DFT results

According to PBE, a (100) thin film of manganese phosphide (MnP) (thickness: approx. 8 Å) has a total magnetic moment per atom of 0.88 Bohr magnetons per atom.

According to PBE, the (100) surface of Co2NiCu (I4/mmm) (6.9 Å film) has a total magnetic moment per atom of 1.01 Bohr magnetons per atom.

At the r2SCAN level, beta-manganese pyrovanadate(110) surface (#12) (10.2 Å thick film) shows a total magnetic moment per atom of 0.91 Bohr magnetons per atom.

According to r2SCAN, FeNiAl<sub>2</sub> (#225) has a total magnetic moment per atom of 0.20 Bohr magnetons per atom.

When CoPd (phase not stated) is measured, the saturation moment per atom is 1.16 μB. According to PBEsol, CoPd (#166) has a total magnetic moment per atom of 1.12 Bohr magnetons per atom.

According to vdW-DF-cx, CsCl-type FeCo(110) surface (9.9 Å thick film) has a total magnetic moment per atom of 2.21 Bohr magnetons per atom.

At the PBE level, Rh<sub>2</sub>Cu (#140) shows a total magnetic moment per atom of 0.59 Bohr magnetons per atom.

At the r2SCAN+rVV10 level, a freestanding sheet of CdMnCl<sub>4</sub> (#10) (2L) shows a total magnetic moment per atom of 0.83 Bohr magnetons per atom.

At the r2SCAN level, the (110) surface of MnPd2Li (Fm-3m) (6.4 Å film) shows a total magnetic moment per atom of 1.16 Bohr magnetons per atom.

At the PBE level, a freestanding sheet of MnPTe<sub>3</sub> shows a total magnetic moment per atom of 0.85 Bohr magnetons per atom.

At the optB88-vdW level, the (100) surface of VNbO4 (Imm2) (4.0 Å film) shows a total magnetic moment per atom of 0.33 Bohr magnetons per atom.

When VPt3 (Pm-3m) is measured, the saturation moment per atom is 0.0253 μB (Cu3Au type, atomically ordered). According to PBEsol, L12 VPt<sub>3</sub> has a total magnetic moment per atom of 0.31 Bohr magnetons per atom.